{"formula": "CoGa", "sg": "P213", "xc": "DFT (PBEsol)", "calculated energy band gap [eV]": 0.00}
{"formula": "Rb3YTeO6", "sg": "R-3c", "xc": "HSE06 hybrid DFT", "calculated energy band gap [eV]": 3.97}